{"compound": "(110) FePdNi4 surface", "space_group": "C2/m, #12", "system": "d_slab = 9.6 Å", "method": "DFT-r2SCAN", "magnetization M [Bohr magnetons per atom]": 1.09}
{"compound": "NbSn2S6", "space_group": "C2/m, #12", "system": "In_{Sn}, on 1 of 12 sublattice sites", "method": "r2SCAN+D3(BJ)", "remark": "doubtful: the cells may differ in a second way, such as a distortion that only some of them made, so their differences needn't come from the stated change", "near-Fermi-level density of states (DOS, window half-width ≈ 0.4 eV) [states/eV per atom]": 0.235}
{"compound": "(010) Ti5Ge surface", "space_group": "Cmmm, #65", "system": "d_slab = 12.7 Å", "method": "PET-OMAD-S (machine-learned potential)", "surface energy per unit area [J/m²]": 1.95}
{"compound": "Mg2Zn8Se2Te5S3", "space_group": "Pm", "method": "DFT-PBEsol", "ΔH_f [eV/atom]": -0.64}
{"compound": "(010) Fe5Zn surface", "space_group": "Cmmm, #65", "system": "d_slab = 5.9 Å", "method": "PBEsol+DMFT", "maximum PM-phase persistent d-shell moment [μB]": 2.336, "largest unscreened (instantaneous) d-shell local moment [μB]": 2.624}
{"compound": "La8Ga6AlTl", "space_group": "Fmm2, #42", "method": "DFT-r2SCAN", "near-Fermi-level density of states (DOS, window half-width ≈ 0.4 eV) [states/eV per atom]": 0.909, "excess enthalpy over a mechanical mixture of Pmm2 La4Ga3Al and Pmm2 La4Ga3Tl [meV atom⁻¹]": 0.822}
{"compound": "(10-10) MgSc4PtCu2 surface", "space_group": "R-3m, #166", "system": "d_slab = 4.0 Å", "method": "DFT-HSE06", "near-Fermi-level density of states (DOS, window half-width ≈ 0.2 eV) [states/eV per atom]": 0.873}
{"compound": "Lu5Ga3O", "space_group": "Fmmm, #69", "method": "HISS", "near-Fermi-level density of states (DOS, window half-width ≈ 0.4 eV) [states/eV per atom]": 0.169}